Simulation summary

aqueous cleavage of the Si-O bond of SiH3-OSiH3 (a cluster model of hydrogen silsesquioxane) by acid hydrolysis with H3O⁺, 3 additional explicit H₂O, etchant at 1 mol L⁻¹, associative reaction path; ωB97M-V/SMD//B3LYP-D4 (remark: this method missed its lab check; probably too high, as the hydronium must stay beside the bond); Gibbs free energy barrier at 25 °C (largest rise from the reactants or any preceding minimum): 72.2 kJ mol⁻¹; log10 of the pseudo-first-order Eyring rate constant per bond in s⁻¹ at 25 °C and 1 mol/L etchant: 0.1; common logarithm of the per-bond second-order rate constant k2 in L mol⁻¹ s⁻¹ (Eyring theory, 25 °C, infinite dilution): 0.1
first intermediate in the aqueous cleavage of the Si-Si bond of Si(SiH3)F2-SiH3 (a cluster model of silicon) by H2F3⁻, 3 further explicit waters, etchant at 1 mol/L, associative path; at this point: adduct; B3LYP-D4/C-PCM; Si–Si(leaving group) distance: 2.355 Å
unsupported (100) nanosheet comprising 8 cationic layers of t-Hf₀.₅Zr₀.₅O₂ (P42/nmc), cations ordered in alternating Hf and Zr planes, 1 H₂O added to each face of the 37 Å² surface cell, Miller indices for a 3.6 × 3.6 × 5.2 Å cell; LDA on r2SCAN+rVV10 geometries (remark: not checked against measurements; it may have no barrier to the lower form; only metastable); energy with respect to the bulk monoclinic (P21/c) phase and isolated H₂O at 0 K: 298.6 meV per cation
Mg,O-codoped wurtzite AlN with 4.17% of the cation sites occupied by Mg and 4.17% of the anion sites by O, zero stress, one Al₄₆Mg₂N₄₆O₂ special quasirandom structure (SQS); DFT (PBEsol) (remark: the same calculation in r2SCAN+rVV10 missed its lab check); thickness coupling coefficient kt²: 8.3 %
SiGe (F-43m) with Sb on 6.25% of the Ge sites (1.5×10²¹ cm⁻³), ordered alloy, periodic array of neutral dopants, at the undoped r2SCAN lattice, no spin-orbit coupling; HSE06 on r2SCAN geometries (remark: not checked against measurements; the sampled k-points may miss some valleys); electron Fermi energy referenced to the conduction band edge: 0.374 eV
single-silanol-terminated (101) surface of α-cristobalite SiO₂ with a hydroxyl density of 4.9 nm⁻², etch step (*O)3Si(CF3) + HF(g) → (*O)2SiF(CF3) + *OH (HF breaking the Si-O back bond), 1.63 nm² surface cell; transition-state theory on rev-vdW-DF2//r2SCAN+rVV10 (remark: r2SCAN+rVV10 missed its lab check on barriers); log10 of the rate of passage through the TS in s⁻¹ per free site from the gas-phase reactant at 1 Torr and 25 °C: -12.5; log10 of the rate of passage through the TS in s⁻¹ per free site from the gas-phase reactant at 1 Torr and 250 °C: -6.2; log10 of the rate of passage through the TS in s⁻¹ per free site from the gas-phase reactant at 1 Torr and 600 °C: -2.7; log10(k/s⁻¹) for barrier crossing from the adsorbed state at 25 °C: -9.5; log10(k/s⁻¹) for barrier crossing from the adsorbed state at 250 °C: -0.2; log10(k/s⁻¹) for barrier crossing from the adsorbed state at 600 °C: 4.7
N adatom on CsCl-type OsAl(110), one per surface cell, slab cell with in-plane area A = 102 Å^2; r2SCAN + Boltzmann transport (remark: this method missed its lab check on pure metals; the bare face reconstructs in this cell); surface diffuseness 1 − p (0 = fully specular): 0.698; current-direction-averaged slope of film resistivity versus inverse thickness per surface, thick-film limit: 7.64 μΩ cm nm; resistivity increase due to surface scattering times film thickness, per surface, for thick films carrying current along [001]: 3.90 μΩ cm nm; resistivity increase due to surface scattering times film thickness, per surface, for thick films carrying current along [1-10]: 11.38 μΩ cm nm; diffuse-scattering cross-section of a single defect: 12.2 Å²; excess ρ·t over the clean surface for a normalized defect density of 1 nm⁻²: 1.33 μΩ cm nm
bare W(110) versus bare amorphous HfO2, initial uptake of tetrakis(dimethylamido)hafnium with no inhibitor, p_precursor = 10 Pa; transition-state theory on rev-vdW-DF2//r2SCAN+rVV10 (no better than guessing on published processes) (remark: this method missed its lab check on sticking probabilities; first steps on ideal surfaces, not a film's selectivity; one patch of a glass that a learned potential made; this approach missed its lab check on selectivity; uptake on W(110) may be too high; uptake on bare HfO2 may be too high); log10 of the uptake rate on W(110) over that on bare HfO2 (150 °C): 0.0; log10 of the uptake rate on W(110) over that on bare HfO2 (250 °C): 0.0; log10 of the uptake rate on W(110) over that on bare HfO2 (350 °C): 0.0
otherwise hydrogen-covered silicon (001)-(2×1) surface, reaction B2H6(g) → BH3* + BH3(g) (dissociative adsorption; one BH3 stays on the Si atom) at the two atoms of one dimer (bare Si and bare P), 2.36 nm² surface cell; r2SCAN+rVV10; change in zero-point energy on adsorption, before reaction: 0.03 eV; ΔZPE of reaction (separated reactants → separated products): -0.24 eV
GaN, Sc_Ga, uncharged defects, concentration 1×10^20 cm^-3; r2SCAN + T-matrix and Boltzmann transport (remark: this method missed its lab check); mean defect-induced phonon scattering rate at 1 THz: 0.069 ns⁻¹; mean defect-induced phonon scattering rate at 1.5 THz: 0.34 ns⁻¹; mean defect-induced phonon scattering rate at 2 THz: 1.1 ns⁻¹; mean defect-induced phonon scattering rate at 3 THz: 5.3 ns⁻¹; mean defect-induced phonon scattering rate at 4 THz: 18 ns⁻¹; mean defect-induced phonon scattering rate at 6 THz: 11 ns⁻¹
aqueous conversion of [Cu(C2H3O3)(H2O)4]⁺ (octahedral, doublet, ligand bound by 1 alcohol OH and 1 carboxyl O, protonated at coordinated alcohol O) to [Cu(C2H3O3)(H2O)5]⁺ (octahedral, doublet, ligand bound by 1 carboxyl O, protonated at alcohol O), balanced by liquid water; ligand, in any protonation state: glycolate; ωB97M-V/SMD//B3LYP-D4 with 12 explicit outer waters and a learned potential's vibrations (remark: not checked against measurements; unsure by about 10 kJ/mol); standard Gibbs free energy change at 25 °C: 24.0 kJ mol⁻¹
the transition state of the gas-phase abstraction SnCl4 + SiH3 → SnCl3 + SiH3Cl, doublet path; ωB97X-D3(BJ); absolute value of the imaginary frequency: 132 cm^-1; r(Sn–Si) for the extra bond linking the two reactants: 2.74 Å; Mayer bond order for the additional inter-reactant Sn-Si bond: 0.52; Hirshfeld partial charge summed over the first reactant's atoms: -0.13 e; fragment spin population of reactant 1: 0.68
a-In-Zn-O (cation ratio In:Zn = 1:1), O atom (of a hydroxyl; neighbours In at 2.15 Å (which has 6 O), In at 2.16 Å (5 O), In at 2.64 Å (6 O); H at 0.970 Å; 0.97 Å from the defect) at interstitial H (charge +1; as a hydroxyl; nearest metals In at 2.5 Å, In at 2.6 Å, In at 2.9 Å, In at 3.2 Å and Zn at 3.2 Å); LAK ΔSCF on r2SCAN geometries (remark: a learned potential made the glass; includes a lasting rearrangement of the glass; without the cell's charged background, about 0.2 eV higher per unit of positive charge); XPS chemical shift ΔEb of the O 1s level relative to its mean in the defect-free film: 2.34 eV
amorphous InGaZnO4 of low density (4.75 g/cm³), Ga atom (bonded to 4 O; 3.01 Å from the defect) at an O vacancy (charge +2; the missing O was bonded to 1 In and 2 Ga; nearest metals In at 2.0 Å, Ga at 2.7 Å, Ga at 3.0 Å, Ga at 3.2 Å and Ga at 3.7 Å); r2SCAN meta-GGA (remark: not checked against measurements; a learned potential made the glass; includes a lasting rearrangement of the glass; without the cell's charged background, about 0.2 eV higher per unit of positive charge; with the core hole its sign may differ); initial-state Ga 1s core-level binding energy shift relative to the Ga average in the defect-free film: -0.05 eV; Ga 1s BE shift (initial state only, same atom, defective minus pristine): 0.02 eV
silicon (100)-(2×1) surface with one OH group and one hydrogen atom per dimer and the groups lined up on one side of the row, band of the rock of CH3 bonded to C (mixed with the N-C stretch of CH2 bonded to C and N; the 2nd highest in wavenumber of 3 such; 3 modes per cell) at the reacting site after the step O-H* + Hf(NEtMe)4 → O-Hf(NEtMe)3* + HNEtMe, cell area 1.2 nm²; rev-vdW-DF2 (remark: the product may have lower forms); ω_harm (intensity-weighted mean): 864 cm^-1
dissociation of gaseous SiH₂(NSi₂H₆)⁺ into SiH(NSi₂H₆) and H⁺; ωB97M-V//ωB97X-D3(BJ) (remark: not checked against measurements); 0 K dissociation energy: 9.14 eV
wurtzite ZnO (space group P63mc), N on O's site, charge +2, spin 1/2, about Cs symmetry, nucleus: Zn with 4 O at 1.92 to 2.00 Å, 2.68 Å from the atom with the most spin; HSE06 hybrid DFT (remark: this charge is never the stable one; the isotropic part lacks core polarization); ⁶⁷Zn isotropic hyperfine interaction A_iso: -5.40 MHz; axial component (A∥ − A_iso)/2 of the ⁶⁷Zn hyperfine tensor: -0.43 MHz
amorphous Ga-Zn oxide (Ga:Zn = 5:1), O atom (bonded to 2 Ga and 1 Zn; 3.04 Å from the defect) at an O vacancy holding two H (charge +2; as one H on metal and a hydroxyl; the missing O was bonded to 3 Ga; nearest metals Ga at 1.8 Å, Ga at 1.9 Å, Ga at 2.2 Å, Ga at 3.4 Å and Ga at 3.7 Å); HSE06 on r2SCAN geometries (remark: such values missed their lab check; a learned potential made the glass); oxygen-17 quadrupolar coupling C_Q: 4.70 MHz
polar orthorhombic (Pca21) HfO₂ with Pb on 3.12% of the cation sites and compensating vacancies on 1.56% of the O sites, zero stress, one Hf₃₁PbO₆₃ special quasirandom structure (SQS); r2SCAN meta-GGA (remark: not checked against measurements); computed band gap (counting any defect levels): 3.58 eV
Hf(NEtMe)4 adsorbed on a free sheet of graphene, intact molecule, surface coverage 0.77 nm^-2; r2SCAN+rVV10; Bader charge on the adsorbate (net, positive for electron loss): 0.01 e; adsorbate-induced work-function shift, Δφ: -0.14 eV
AlH₂(Me-amd)* decomposition to AlH₂* and Me-amd* over Al/Sc-terminated Al₃Sc(111), Me-amd: N,N'-dimethylacetamidinate; rev-vdW-DF2 (remark: this method puts whole depositions too far uphill); reaction energy relative to isolated adsorbed species, without coadsorbate interactions: -0.41 eV
ALD surface step N₂H₄* + Br* → NH₂NH* + HBr* on Mo(110) with 3.6 nm⁻² of preadsorbed Br, surface cell area 1.12 nm²; optB88-vdW//rev-vdW-DF2 (remark: not checked against measurements); reaction energy relative to isolated adsorbed species, without coadsorbate interactions: 1.33 eV
amorphous Si3N4 with 4.3 NH2 and 4.3 NH per nm², reaction N-H* + MoO2(acac)2 → N-MoO2(acac)* + Hacac (MoO2(acac)2 = bis(acetylacetonato)dioxomolybdenum), 2.33 nm² cell, gas at 10 Pa; transition-state theory on optB88-vdW//r2SCAN+rVV10 (remark: r2SCAN+rVV10 missed its lab check on sticking probabilities; a lower path may exist; its edge-sharing tetrahedra may be unusually reactive; one patch of a glass that a learned potential made; the slab has a lower form); activation energy of the reaction from the adsorbed state, from the local Arrhenius slope at 250 °C: 0.61 eV; common logarithm of the forward reaction rate coefficient (per second, from the adsorbed state) at 250 °C: 6.7; log kb (base 10, backward reaction, s⁻¹) at 250 °C: 9.9; decadic logarithm of the reaction probability per incident molecule at 250 °C: -0.8
a Ga vacancy near the interface of Al2O3 on GaN(0001), 4.2 Å into the GaN from interface 2, the N face, (000-1), of GaN against Al2O3, at a site bonded to 4 N; HSE06 hybrid DFT (remark: one site in one model; the defect moves or rebonds away from this site; includes a wider rearrangement of the stack; not converged with the cell's size; a broken-symmetry spin state; this method missed its lab check); effective correlation energy U_eff at charge state +2: -0.09 eV; effective correlation energy U_eff at charge state +1: -0.47 eV